DFT results

Compound, Space group, Case, Method, Result
Ba2CdSeO6, Fm-3m, -, DFT-LDA, volume 13.4 Å³ per atom
SSe3V2, #31, +3% biaxial strain parallel to (001), r²SCAN+rVV10, lattice constant a 3.437 Å; lattice constant b 6.091 Å; lattice constant c 11.82 Å; density 4.976 g/cm³; mean distance to the nearest neighbour 2.420 Å; shortest distance from Se to its first shell of neighbours 2.455 Å
Br5Cs2Li2Na, #1, P1-ordered, GGA-PBEsol, formation energy -1.76 eV per atom
Co2TaY2, #71, +3% biaxial strain parallel to (001), r2SCAN meta-GGA, lattice constant b 5.649 Å; lattice constant c 8.912 Å; density 8.010 g/cm³; strain normal to the (001) plane -2.926 %
MoWZr2, #99, -, GGA-PBEsol, density of states within about 0.2 eV of the Fermi level 0.988 states/eV per atom; mean Fermi velocity 3.791 10⁵ m/s
TaAg3Al2, P63/mmc, -, HSE06 hybrid DFT, volume 17.0 Å³ per atom
AgCu2SbSe4, I-42m, -, DFT-LDA, volume 23.2 Å³ per atom
Cl6In2PbZn, #148, keeping the In2PbMnCl6 lattice, GGA-PBEsol, hole mass (harmonic mean over directions) 1.615 m_e